rev-vdW-DF2//r2SCAN+rVV10 gives a neutral S atom on Si's site in 2×1-reconstructed clean Si(001) surface at +1.5% biaxial in-plane strain (2.44 nm² cell) (remark: r2SCAN+rVV10 missed its lab check; includes a rearrangement of the surface; its electronic state is in doubt; may include the trapping of the dopant's carrier; the reference's carrier lies at the surface, so it depends on that one's depth) a second-layer (first subsurface layer) segregation energy, referenced to the ninth layer, negative if favourable of -1.07 eV, a segregation energy from layer 9 to layer 3 (between dimer rows), negative if favorable of -0.15 eV and a segregation energy from layer 9 to layer 4 (beneath a dimer row), negative if favorable of -1.54 eV.